Within DFT-r2SCAN, a random alloy of LaCuxPt1−xGe2 (x = 0.25) [#63] is found to have an energy of formation of -0.92 eV/atom.

Within r2SCAN+rVV10, a random alloy of HgxMg1−xTe (x = 0.257) [#216] is found to have an energy of formation of -0.80 eV/atom.

Within DFT-r2SCAN, a random alloy of GexPt1−xO2 (x = 0.5) [#136] (remark: The cell didn't keep the structure that is given, since the atoms of one kind of site moved 0.14 Å together, so its values are those of a distorted form) is found to have an energy of formation of -1.20 eV/atom.

Within DFT-r2SCAN, monocalcium gallate [#33] is found to have an energy of formation of -2.46 eV/atom.

Within r2SCAN+rVV10, ordered Cs0.5K0.5PbAs [#156] is found to have an energy of formation of -0.47 eV/atom.

Within r2SCAN+rVV10, Zn4TeSe3 [R3m] is found to have an energy of formation of -0.73 eV/atom.

ordered In0.75Al0.25P [#215] was studied in DFT-r2SCAN, where its energy of formation equals -0.46 eV/atom.

Within DFT-r2SCAN, BaNiCo3O8 [R-3m] is found to have an energy of formation of -1.55 eV/atom.

bismuth orthogermanate [#220] was studied in DFT-r2SCAN, where its energy of formation equals -1.60 eV/atom.

LaCo [#166] was studied in r2SCAN+rVV10, where its energy of formation equals 0.00 eV/atom.

Within DFT-r2SCAN, Sn5O2(PO4)2 [#2] is found to have an energy of formation of -1.85 eV/atom.

Within r2SCAN+rVV10, In2AlF5 [#107] is found to have an energy of formation of -2.75 eV/atom.

Within DFT-r2SCAN, a random alloy of TaFe0.25Ru0.75P [Pnma] is found to have an energy of formation of -0.80 eV/atom.

Ca2MnNbO6 [#14] was studied in DFT-r2SCAN, where its energy of formation equals -2.96 eV/atom.

Within r2SCAN+rVV10, Sr6RhPd [#12] is found to have an energy of formation of -0.24 eV/atom.

Within DFT-r2SCAN, Ba2NiO4 [I4/mmm] is found to have an energy of formation of -2.09 eV/atom.